DFT results

Crystal & System & Theory & Remark & ¹¹⁵In nuclear quadrupole coupling constant (C_Q) [MHz] \\
\hline
a-InGaZnO$_4$ obtained at a quenching rate of 270 K ps⁻¹ & In atom (bonded to 4 O; 3.60 Å from the defect) at an O vacancy holding two H (charge 0; as two H on metals; the missing O was bonded to 2 Ga and 1 Zn; nearest metals Zn at 1.8 Å, Ga at 2.0 Å, Ga at 2.2 Å, In at 3.6 Å and Zn at 3.7 Å) & HSE06 on r2SCAN geometries & such values missed their lab check, which had only other elements; a learned potential made the glass; includes a lasting rearrangement of the glass & 188 \\